orthorhombic Ni<sub>4</sub>O<sub>5</sub> (nickel oxide) (space group Cmcm, #63) by r²SCAN -> maximum on-site magnetic moment 1.68 μB, saturation magnetization 0.01 T, absolute spin polarisation at the Fermi level 36 %, energy change from FM to the most stable non-FM ordering -120 meV per magnetic atom
CaGdAu2 (space group Fm-3m) by r²SCAN -> maximum on-site magnetic moment 7.14 μB, saturation magnetization 0.00 T, absolute spin polarisation at the Fermi level 0.0 %, energy change from FM to the most stable non-FM ordering -12 meV per magnetic atom
monoclinic strontium hexahydroxocuprate(II) (space group P2<sub>1</sub>/c, #14) by r2SCAN+rVV10 (remark: the magnetic order is undecided) -> maximum on-site magnetic moment 0.69 μB, saturation magnetization 0.08 T, energy change from FM to the most stable non-FM ordering 0.0 meV per magnetic atom
orthorhombic Ti<sub>6</sub>WB<sub>2</sub> (titanium tungsten boride) (space group Cmmm, #65) by r²SCAN -> maximum on-site magnetic moment 0.59 μB, saturation magnetization 0.00 T, absolute spin polarisation at the Fermi level 0.0 %, energy change from FM to the most stable non-FM ordering -4 meV per magnetic atom
trigonal Gd<sub>2</sub>FeI<sub>2</sub> (gadolinium iron iodide) (space group P-3m1, #164) by r2SCAN+rVV10 (remark: the magnetic order is undecided) -> maximum on-site magnetic moment 7.35 μB, saturation magnetization 0.00 T, absolute spin polarisation at the Fermi level 0.0 %, energy change from FM to the most stable non-FM ordering -225 meV per magnetic atom
triclinic Fe<sub>5</sub>(OH)<sub>3</sub>F<sub>7</sub> (space group P1, #1) by r2SCAN+U -> maximum on-site magnetic moment 3.49 μB, saturation magnetization 0.24 T, energy change from FM to the most stable non-FM ordering -16 meV per magnetic atom
W2CrReB4 (space group Pmm2) by r²SCAN -> maximum on-site magnetic moment 1.97 μB, saturation magnetization 0.00 T, absolute spin polarisation at the Fermi level 0.0 %, energy change from FM to the most stable non-FM ordering -30 meV per magnetic atom
hexagonal CaCeGa<sub>4</sub> intermetallic (space group P6/mmm, #191) by r²SCAN (remark: the magnetic order is undecided) -> maximum on-site magnetic moment 0.95 μB, saturation magnetization 0.00 T, absolute spin polarisation at the Fermi level 0.0 %, energy change from FM to the most stable non-FM ordering -3 meV per magnetic atom